First-principles data

triclinic VS3 (P-1, no. 2)
functional: rev-vdW-DF2
formation energy per atom: -0.79 eV/atom